A neutral interstitial oxygen atom (O$_{\mathrm{i}}$) in W$_2$Nb$_2$S$_7$Te in P3m1, No. 156 (36-atom supercell) was studied in SCAN+rVV10, where its electronic density of states near the Fermi level (within about 0.4 eV) equals 0.356 states/eV per atom.
Ru$_3$As$_2$ in P$\bar{3}$m1, No. 164 was studied in DFT (LDA), where its electronic density of states near the Fermi level (within about 0.4 eV) equals 0.720 states/eV per atom.
A substitutional magnesium impurity at the titanium site (Mg$_{\mathrm{Ti}}$) in CoTiSi in P$\bar{6}$2m, No. 189 (Mg doping level: 16.7%) was studied in AM05, where its electronic density of states near the Fermi level (within about 0.4 eV) equals 0.663 states/eV per atom.
Within rev-vdW-DF2, Ti2S3Se in Pm is found to have an electronic density of states near the Fermi level (within about 0.4 eV) of 0.283 states/eV per atom.
A substitutional sodium impurity at the barium site (Na$_{\mathrm{Ba}}$) (site 2 of 3) in Ru$_4$SrBa$_3$O$_{12}$ in Pm, No. 6 (1 of 6 replaced) was studied in DFT-PBEsol, where its electronic density of states near the Fermi level (within about 0.4 eV) equals 0.579 states/eV per atom, its spin polarisation of the electronic states near the Fermi level equals 1.51 % and its largest single-site spin moment (m$_{max}$) equals 0.845 μ_B.
A substitutional magnesium impurity at the silver site (Mg$_{\mathrm{Ag}}$) in BiCu$_4$Ag in F$\bar{4}$3m, No. 216 (1 of 4 replaced) was studied in hybrid DFT (HSE06) (remark: doubtful), where its electronic density of states near the Fermi level (within about 0.4 eV) equals 0.215 states/eV per atom.
Within SOGGA, a substitutional gold impurity at the palladium site (Au$_{\mathrm{Pd}}$) (9-fold site) in Ga$_2$Pd$_5$Ba in Immm, No. 71 (1 of 20 replaced) is found to have an electronic density of states near the Fermi level (within about 0.4 eV) of 0.346 states/eV per atom.
Within DFT (r2SCAN), a substitutional fluorine impurity at the boron site (F$_{\mathrm{B}}$) in AlB2-type YB$_2$ (1 of 36 replaced) is found to have an electronic density of states near the Fermi level (within about 0.4 eV) of 0.301 states/eV per atom.